First-principles data

Calculations on rhombohedral Cs2Mg3ScF12 [R-3m, No. 166] with r2SCAN meta-GGA yield a Mg quadrupolar coupling constant CQ (absolute value) of 2.15 MHz, a highest pure quadrupole resonance frequency of magnesium of 0.626 MHz, a principal component of the electric field gradient at the scandium site of 0.82 ×10²¹ V/m², a η of the EFG at Sc of 0.00, a Sc quadrupolar coupling constant CQ (absolute value) of 4.35 MHz and a highest pure quadrupole resonance frequency of scandium of 0.931 MHz.

Calculations on La4Ag2N [C2/m] with r2SCAN meta-GGA yield an atomic volume of 27.1 Å^3/atom.

Calculations on Ca2Pt4ZnGe3 [P-4m2] with r2SCAN meta-GGA yield an avg. Bader vol. (Ca) of 13.5 Å³, an avg. Bader vol. (Pt) of 24.3 Å³, an avg. Bader vol. (Zn) of 13.4 Å³ and an avg. Bader vol. (Ge) of 16.2 Å³.

With r2SCAN meta-GGA, we obtain for orthorhombic Ca2Mg2Cu [Cmc21, No. 36] a Ca 3d projected DOS at the Fermi level (states/eV per Ca atom) of 0.59 and a Cu 3d projected DOS at the Fermi level (states/eV per Cu atom) of 0.053.

Calculations on RbAg2TcCl8 [P-1] with r²SCAN+rVV10 yield a distance between the nearest technetium and chlorine atoms of 2.35 angstrom, a distance between the nearest silver and chlorine atoms of 2.50 angstrom and a distance between the nearest rubidium and chlorine atoms of 3.21 angstrom.

With r2SCAN meta-GGA, we obtain for tetragonal Sr2Pd4Sn3As [P-4m2, No. 115] a bare plasma frequency ωpl of 4.31 eV, an RMS Fermi velocity of 6.08 ×10⁵ m/s, a ρλ of 16.9 ×10⁻¹⁶ Ω m², a minimum plasma frequency of 2.63 eV, a maximum plasma energy ħω_p of 4.94 eV and a best-axis ρλ of 12.7 ×10⁻¹⁶ Ω m².

With r²SCAN+rVV10, we obtain for triclinic C28H22Br4O4 [P-1, No. 2] an average C Bader charge of 0.10 e, an average H Bader charge of 0.10 e, an average O Bader charge of -1.22 e and an average Br Bader charge of -0.06 e.

Calculations on monoclinic Rb2Zn2SnTe4 [C2/m, No. 12] with r²SCAN+rVV10 yield an avg. Bader vol. (Rb) of 30.0 Å³, an avg. Bader vol. (Zn) of 16.6 Å³, an avg. Bader vol. (Sn) of 24.9 Å³ and an avg. Bader vol. (Te) of 45.6 Å³.

With r²SCAN+U, we obtain for CuFe3(PO4)4 [Pm] a per-atom electron population of the occupied Cu(3d) states of 9.0, a barycentre of the filled part of the Cu 3d band referenced to the valence band edge Ev of -4.22 eV, a per-atom electron population of the occupied Fe(3d) states of 5.6, a barycentre of the filled part of the Fe 3d band referenced to the valence band edge Ev of -5.69 eV, a per-atom electron population of the occupied P(3p) states of 1.0 and a barycentre of the filled part of the P 3p band referenced to the valence band edge Ev of -5.04 eV.

With r2SCAN meta-GGA, we obtain for orthorhombic KAu3Sn3 [Pmmn, No. 59] an imaginary part of the interband dielectric function at 0.5 eV of 64, an imaginary part of the interband dielectric function at 0.75 eV of 52, an imaginary part of the interband dielectric function at 1 eV of 39, an imaginary part of the interband dielectric function at 1.25 eV of 37, an imaginary part of the interband dielectric function at 1.5 eV of 35 and an imaginary part of the interband dielectric function at 2 eV of 22.

With GW (G₀W₀@r²SCAN), we obtain for cubic yttrium(III) oxide [Ia-3, No. 206] a calculated smallest direct gap of 6.23 eV, a renormalisation factor Z at the valence-band maximum of 0.77, a quasiparticle weight at the conduction band minimum of 0.84, a calculated electronic band gap Eg with SOC included of 6.19 eV and a calculated smallest same-k valence-to-conduction gap with SOC of 6.22 eV. Experimentally, it has a band gap of 5.6 eV (approximate value) and a band gap of 5.6 eV (cubic).

With r2SCAN meta-GGA, we obtain for La2Cu3Ga [Fmmm] (remark: elastically unstable) a theoretical density of 6.89 g/cc.

With r2SCAN meta-GGA, we obtain for orthorhombic LuCoIr2B2 [Cmmm, No. 65] a bare plasma frequency ωpl of 3.50 eV, an RMS Fermi velocity of 4.55 ×10⁵ m/s, a ρλ of 19.9 ×10⁻¹⁶ Ω m², a minimum plasma frequency of 2.46 eV, a maximum plasma energy ħω_p of 4.26 eV and a best-axis ρλ of 14.2 ×10⁻¹⁶ Ω m².

With r²SCAN+rVV10, we obtain for MgSnGe2Cl8 [P-1] a calculated bandgap energy of 3.07 eV.

Calculations on Fe2OF3 [Amm2] with r²SCAN+U yield a formation energy relative to the convex hull of 29 meV/atom and a theoretical density of 4.40 g/cc.

With r2SCAN meta-GGA, we obtain for tetragonal calcium orthostannate [P42/ncm, No. 138] a distance between the nearest tin and oxygen atoms of 2.02 angstrom and a distance between the nearest calcium and oxygen atoms of 2.22 angstrom.

Calculations on orthorhombic Cr2Rh5Ge [Pbam, No. 55] with r2SCAN meta-GGA yield a per-atom electron population of the occupied Cr(3d) states of 4.8, an occupied Cr 3d band centre relative to EF of -2.27 eV, a per-atom electron population of the occupied Rh(4d) states of 8.3, an occupied Rh 4d band centre relative to EF of -2.98 eV, a per-atom electron population of the occupied Ge(4s) states of 1.3 and an occupied Ge 4s band centre relative to EF of -9.86 eV.

Calculations on Ba2SrMoO6 [Fm-3m] with HSE06 hybrid DFT yield a calculated bandgap energy of 3.47 eV.

Calculations on tetragonal CaVNiP2 [I-4m2, No. 119] with r2SCAN meta-GGA yield a principal component of the electric field gradient at the calcium site of -1.00 ×10²¹ V/m², a η of the EFG at Ca of 0.00, a Ca quadrupolar coupling constant CQ (absolute value) of 0.982 MHz, a highest pure quadrupole resonance frequency of calcium of 0.210 MHz, a principal component of the electric field gradient at the vanadium site of 2.43 ×10²¹ V/m² and a η of the EFG at V of 0.00.

With r2SCAN meta-GGA, we obtain for Ba2NiSi3 [Fmmm] an imaginary part of the interband dielectric function at 0.5 eV of 47, an imaginary part of the interband dielectric function at 0.75 eV of 34, an imaginary part of the interband dielectric function at 1 eV of 21, an imaginary part of the interband dielectric function at 1.25 eV of 13, an imaginary part of the interband dielectric function at 1.5 eV of 8.5 and an imaginary part of the interband dielectric function at 2 eV of 7.3.

Calculations on monoclinic KTlCo2Cl6 [C2/c, No. 15] with r²SCAN+U+rVV10 yield a largest sphere-integrated spin magnetic moment of 2.57 μ_B and a stabilization energy of the best altermagnetic state over the best competing magnetic state of -0.1 meV per magnetic atom.

Calculations on orthorhombic NdCr2B6 [Immm, No. 71] with r2SCAN meta-GGA yield a product of resistivity and electron mean free path along the least favourable axis of 24.4 ×10⁻¹⁶ Ω m².

With r2SCAN meta-GGA, we obtain for orthorhombic MgAg5Au6 [Cmmm, No. 65] an atomic volume of 17.3 Å^3/atom.

Calculations on tetragonal K2RaSnPo4 [I-42m, No. 121] with r²SCAN+rVV10 yield a distance between the nearest tin and polonium atoms of 2.90 angstrom, a distance between the nearest potassium and polonium atoms of 3.52 angstrom and a distance between the nearest radium and polonium atoms of 3.59 angstrom.